Simulation summary

1. reaction Ni(acac)2* → Ni(acac)* + acac* on Ni/Si-terminated NiSi(111) precovered with 2.6 N(CH3)2 per nm², 1.54 nm² cell, acac: acetylacetonate: rev-vdW-DF2 (remark: this method missed its lab check on clean surfaces' barriers; the layer rearranges into a higher form than its reference, and a lower one may exist; a lower path may have been missed; any barrier to entering the layer is left out; DFT didn't follow the whole path) ETS relative to the gas-phase reactant -0.88 eV
2. zinc blende CdTe, H_i defect, charge +1, atom: Te with 1 H at 1.67 Å and 3 Cd at 2.93 to 2.94 Å, 1.7 Å from the defect: r²SCAN ground-state q_Bader(Te) -0.09 e, defect-induced change in the Bader charge on tellurium 0.51 e